First-principles data

r2SCAN meta-GGA gives PdPt3Cu2 intermetallic [#70] a color coordinate L* of 86, a color coordinate a* of 1, a b* of 4 and a CIE 1976 a,b chroma of 4.
r2SCAN meta-GGA gives holmium rhodium germanide (Ho4Rh7Ge6) [#229] a color coordinate L* of 79, a color coordinate a* of -2, a b* of 9 and a CIE 1976 a,b chroma of 9.
r2SCAN meta-GGA predicts that CaMg2In4 intermetallic [#139] has a color coordinate L* of 87, a color coordinate a* of 0.00, a b* of -1 and a CIE 1976 a,b chroma of 1.
r2SCAN meta-GGA predicts that BiOTeSe2 [P4/nmm] has a color coordinate L* of 76, a color coordinate a* of 1, a b* of 3 and a CIE 1976 a,b chroma of 3.
r2SCAN+U gives potassium plutonium fluoride (KPu2F6) [#139] a color coordinate L* of 35, a color coordinate a* of -8, a b* of 1 and a CIE 1976 a,b chroma of 8.
r2SCAN meta-GGA predicts that WCrNiIr intermetallic [#47] has a color coordinate L* of 84, a color coordinate a* of -1, a b* of 0.00 and a CIE 1976 a,b chroma of 1.
r2SCAN meta-GGA gives VRh4Zn2Ga intermetallic [#123] a color coordinate L* of 81, a color coordinate a* of 0.00, a b* of -4 and a CIE 1976 a,b chroma of 4.
r2SCAN meta-GGA predicts that Zr4CuAl [I422] has a color coordinate L* of 82, a color coordinate a* of -1, a b* of 2 and a CIE 1976 a,b chroma of 2.
r2SCAN meta-GGA predicts that Ni5InGa2 intermetallic [#139] has a color coordinate L* of 78, a color coordinate a* of 2, a b* of 16 and a CIE 1976 a,b chroma of 16.
r2SCAN meta-GGA predicts that Nb3VRu4 intermetallic [#123] has a color coordinate L* of 82, a color coordinate a* of -1, a b* of -3 and a CIE 1976 a,b chroma of 3.
r2SCAN meta-GGA gives Nb3Mo2Ru intermetallic [#65] a color coordinate L* of 83, a color coordinate a* of 1, a b* of 4 and a CIE 1976 a,b chroma of 4.
r2SCAN meta-GGA gives Mg6NiBi2 intermetallic [#189] a color coordinate L* of 84, a color coordinate a* of 0.00, a b* of 1 and a CIE 1976 a,b chroma of 1.
r2SCAN meta-GGA predicts that HfNb2Ir [F-43m] has a color coordinate L* of 82, a color coordinate a* of 0.00, a b* of -2 and a CIE 1976 a,b chroma of 2.
r2SCAN meta-GGA predicts that TaW7 intermetallic [#166] has a color coordinate L* of 79, a color coordinate a* of 1, a b* of 3 and a CIE 1976 a,b chroma of 3.
r2SCAN meta-GGA gives strontium calcium tin nitride (Sr5Ca2Sn3N2) [#65] a color coordinate L* of 69, a color coordinate a* of -2, a b* of 0.00 and a CIE 1976 a,b chroma of 2.
r2SCAN meta-GGA predicts that gamma2-Al8Cr5 has a color coordinate L* of 79, a color coordinate a* of -1, a b* of 1 and a CIE 1976 a,b chroma of 1.
r2SCAN meta-GGA gives yttrium platinum oxide (YPt2O6) [#162] a color coordinate L* of 51, a color coordinate a* of -4, a b* of -3 and a CIE 1976 a,b chroma of 5.
r2SCAN+rVV10 gives S2Se2Y3 [#12] a color coordinate L* of 41, a color coordinate a* of -2, a b* of -13 and a CIE 1976 a,b chroma of 13.
r2SCAN meta-GGA predicts that HfRh2Sn2 [Pmmn] has a color coordinate L* of 72, a color coordinate a* of 4, a b* of -1 and a CIE 1976 a,b chroma of 4.
r2SCAN meta-GGA gives La2Ni3Ru [R-3m] a color coordinate L* of 79, a color coordinate a* of 5, a b* of -2 and a CIE 1976 a,b chroma of 5.
r2SCAN meta-GGA gives Ca3Au4In intermetallic [#166] a color coordinate L* of 86, a color coordinate a* of 1, a b* of 5 and a CIE 1976 a,b chroma of 5.
r2SCAN meta-GGA gives LaAuSi2 [Cmcm] a color coordinate L* of 77, a color coordinate a* of 3, a b* of 3 and a CIE 1976 a,b chroma of 4.
r2SCAN meta-GGA gives Hf6RuSn2 intermetallic [#189] a color coordinate L* of 76, a color coordinate a* of 0.00, a b* of 4 and a CIE 1976 a,b chroma of 4.
r2SCAN meta-GGA predicts that calcium magnesium platinum germanide (CaMgPt2Ge2) [#164] has a color coordinate L* of 80, a color coordinate a* of 3, a b* of 22 and a CIE 1976 a,b chroma of 22.